RbLiHfTeO$_{6}$ [R3, #146]
functional: r²SCAN+rVV10
total magnetic moment per atom: 0.00 Bohr magnetons per atom